Simulation summary

At the r2SCAN+rVV10 level, the removal of one surface atom as NH3(g) on structurally rearranged NH$_{2}$- and NH-functionalized amorphous Si$_{3}$N$_{4}$ that has adsorbed 0.9 HF molecules per square nanometer (1.16 nm² cell) (remark: not checked against measurements; a rebuilt layer, which a real surface needn't reach; an upper bound; one patch of a glass that a learned potential made) shows a removal energy (at the easiest site found, with any ligands taken from the surface) of 3.35 eV.
At the HSE06 on r2SCAN+rVV10 geometries level, polar orthorhombic (Pca21) ZrO$_{2}$ with Cr on 6.25% of the cation sites and compensating vacancies on 1.56% of the O sites (stress-free, one quasi-random Zr30Cr2O63 cell, uniform polarization reversal with the polar and spacer layers swapping roles) shows a calculated band gap (at the transition state) of 3.71 eV.
According to r2SCAN+rVV10//rev-vdW-DF2, the CH$_{3}$NC + O → CH$_{2}$NC + OH reaction with all species adsorbed on Ru(0001) (remark: not checked against measurements) has a reaction energy (each species adsorbed separately) of 0.78 eV.
According to HSE06 on r2SCAN geometries, the recoil ejection of Cl from the surface of Cl-Si(100)(2×1) with one Si-Cl bond on each dimer atom (kick 25° from the outward normal at a random open azimuth to the Cl atom, which has 1 Cl-Si bond to the surface and is outermost, 1.18 nm² cell at 0 K) (remark: the same calculation in r2SCAN missed its lab check on differences between elements' cohesive energies) has a frozen-atom removal energy (to take neutral Cl far away with every atom frozen) of 4.06 eV.
At the CCSD(T)//ωB97X-D3(BJ) level, the ionizing collision of an electron with a free InCl(AsH$_{3}$) molecule producing In(AsH$_{3}$) + Cl⁺ + 2e (remark: not checked against measurements) shows a thermochemical threshold energy at 0 K of 17.40 eV.
According to harmonic transition-state theory on r2SCAN+rVV10//rev-vdW-DF2, ring-opening reaction of cyclo[CCHCHCHCH]* to adsorbed CHCHCHCHC over Ir(111) (remark: the same calculation in rev-vdW-DF2 missed its lab check on barriers) has a log10 of the forward rate constant in s⁻¹ (200 °C) of 4.3, a log10 of the forward rate constant in s⁻¹ (300 °C) of 5.9, a log10 of the forward rate constant in s⁻¹ (400 °C) of 7.0 and a log10 of the backward rate constant in s⁻¹ (300 °C) of -1.7.
At the B3LYP-D4/C-PCM level, the intermediate in the aqueous cleavage of the Si-O bond of Si(NHSiH3)2(OH)-OSiH3 (a cluster model of silicon oxynitride) by F⁻ (3 further explicit waters, etchant at 1 mol/L, associative path; at this point: adduct) shows a Si-O distance (bond to the leaving group) of 1.755 Å, a Si-F distance (new bond) of 1.786 Å and an angle between the new bond and the bond to the leaving group of 179 degrees.
According to HSE06 hybrid DFT, the S adatom at the Se surface of suspended single-layer Janus 2H-MoSSe (remark: not checked against measurements) has a binding energy of the free neutral atom to the sheet (positive if bound) of 1.43 eV.